Relaxed structures from a DFT study of the reaction InCl3(g) → InCl2* + Cl* (dissociative adsorption) at neighbouring atoms of two dimers in one row (bare Si and bare Si) on otherwise H-covered Si(001)-2×1

They can include metastable forms and reference structures, such as a clean host or a free molecule. Learned potentials proposed many of the starting structures, and made any amorphous part.

A slab (Cl3H46InSi112), relaxed in r2SCAN+rVV10 with the first 64 atoms held:
162
Lattice="15.3748 0 0 0 15.3748 0 0 0 25" pbc="T T F"
H 1.922 0.789 6
H 5.766 0.789 6
H 9.609 0.789 6
H 13.453 0.789 6
H 1.922 3.055 6
H 5.766 3.055 6
H 9.609 3.055 6
H 13.453 3.055 6
H 1.922 4.633 6
H 5.766 4.633 6
H 9.609 4.633 6
H 13.453 4.633 6
H 1.922 6.899 6
H 5.766 6.899 6
H 9.609 6.899 6
H 13.453 6.899 6
H 1.922 8.476 6
H 5.766 8.476 6
H 9.609 8.476 6
H 13.453 8.476 6
H 1.922 10.742 6
H 5.766 10.742 6
H 9.609 10.742 6
H 13.453 10.742 6
H 1.922 12.32 6
H 5.766 12.32 6
H 9.609 12.32 6
H 13.453 12.32 6
H 1.922 14.586 6
H 5.766 14.586 6
H 9.609 14.586 6
H 13.453 14.586 6
Si 1.922 1.922 6.968
Si 5.766 1.922 6.968
Si 9.609 1.922 6.968
Si 13.453 1.922 6.968
Si 1.922 5.766 6.968
Si 5.766 5.766 6.968
Si 9.609 5.766 6.968
Si 13.453 5.766 6.968
Si 1.922 9.609 6.968
Si 5.766 9.609 6.968
Si 9.609 9.609 6.968
Si 13.453 9.609 6.968
Si 1.922 13.453 6.968
Si 5.766 13.453 6.968
Si 9.609 13.453 6.968
Si 13.453 13.453 6.968
Si 0 1.922 8.327
Si 3.844 1.922 8.327
Si 7.687 1.922 8.327
Si 11.531 1.922 8.327
Si 0 5.766 8.327
Si 3.844 5.766 8.327
Si 7.687 5.766 8.327
Si 11.531 5.766 8.327
Si 0 9.609 8.327
Si 3.844 9.609 8.327
Si 7.687 9.609 8.327
Si 11.531 9.609 8.327
Si 0 13.453 8.327
Si 3.844 13.453 8.327
Si 7.687 13.453 8.327
Si 11.531 13.453 8.327
Si 3.877 -0.001 9.687
Si 7.652 0 9.687
Si 11.559 -0.001 9.688
Si 15.34 0.001 9.683
Si 3.874 3.844 9.685
Si 7.653 3.845 9.687
Si 11.56 3.845 9.689
Si 15.341 3.844 9.685
Si 3.875 7.686 9.682
Si 7.654 7.686 9.682
Si 11.574 7.683 9.677
Si 15.347 7.687 9.683
Si 3.872 11.533 9.681
Si 7.653 11.532 9.683
Si 11.57 11.534 9.68
Si 15.344 11.531 9.683
Si 9.618 7.675 10.941
Si 9.614 11.541 10.948
Si 1.92 0.002 10.958
Si 1.92 3.844 10.96
Si 9.604 3.845 10.968
Si 1.924 7.688 10.961
Si 1.922 11.531 10.961
Si 9.602 15.372 10.968
Si 5.766 -0.001 11.133
Si 13.451 0.002 11.125
Si 5.763 3.842 11.128
Si 13.452 3.843 11.128
Si 5.763 7.684 11.122
Si 13.459 7.684 11.123
Si 5.76 11.538 11.12
Si 13.456 11.533 11.124
Si 9.647 9.604 12.231
Si 1.92 1.922 12.275
Si 9.606 1.92 12.283
Si 1.922 5.766 12.276
Si 9.609 5.773 12.287
Si 1.931 9.61 12.278
Si 9.598 13.447 12.29
Si 1.917 13.456 12.273
Si 5.762 1.922 12.534
Si 13.452 1.921 12.531
Si 5.753 5.766 12.529
Si 13.459 5.765 12.53
Si 5.747 9.613 12.509
Si 13.47 9.607 12.519
Si 5.756 13.449 12.538
Si 13.452 13.455 12.526
Si 7.812 9.63 13.673
Si 11.44 9.608 13.75
Si 0.109 1.922 13.771
Si 3.729 1.922 13.773
Si 7.793 1.922 13.777
Si 11.421 1.919 13.774
Si 0.113 5.768 13.773
Si 3.728 5.769 13.776
Si 7.78 5.756 13.779
Si 11.428 5.763 13.775
Si 0.117 9.609 13.768
Si 3.735 9.615 13.783
Si 7.782 13.449 13.795
Si 0.106 13.454 13.768
Si 3.723 13.452 13.771
Si 11.421 13.454 13.767
Si 8.428 7.726 14.894
Si 0.714 0 14.991
Si 3.123 0 14.993
Si 8.404 0.001 15.005
Si 0.716 3.844 14.991
Si 3.125 3.844 14.993
Si 8.409 3.841 15.004
Si 10.818 3.843 14.996
Si 0.723 7.69 14.993
Si 3.133 7.691 15.002
Si 10.833 7.696 14.981
Si 0.711 11.533 14.987
Si 3.117 11.537 15
Si 8.424 11.497 14.969
Si 10.831 11.521 14.976
Si 10.814 15.371 14.997
H 0.176 -0.001 16.382
H 0.179 3.844 16.383
H 3.662 3.844 16.385
H 7.871 3.845 16.395
H 11.354 3.845 16.389
H 0.18 7.691 16.383
H 3.67 7.687 16.393
H 11.298 7.712 16.398
H 0.167 11.53 16.376
H 3.644 11.548 16.391
H 11.352 11.509 16.372
H 3.66 15.372 16.385
H 7.871 15.373 16.399
H 11.349 15.365 16.39
Cl 7.624 7.942 16.856
In 7.73 10.833 17.346
Cl 5.605 10.806 18.34
Cl 9.421 10.625 18.964
